First-principles data

Task: estimate the r2SCAN+D3(BJ) result for HfSnSe2Te2 [Pm].
Answer: mean atomic volume 29.4 Å^3/atom

Q: What does DFT-HSE06 give for VCu3 [Pm-3m] (remark: without LO-TO splitting)?
A: The top zone-centre optical mode is 245 cm^-1.